crystal & space group & method & result \\
\hline
Rb2KLuBr6 & Fm-3m & HSE & computed E$_g$ 5.22 eV \\
Fr3MnH5 & I4/mcm & r2SCAN+rVV10 shifted to the HSE06 gap & refractive index n (λ → ∞) 1.84; optical dielectric constant 3.38; optical constant n at 589 nm 1.90; optical birefringence (λ → ∞) 0.017; birefringence (λ = 589 nm) 0.022; Abbe number 16 \\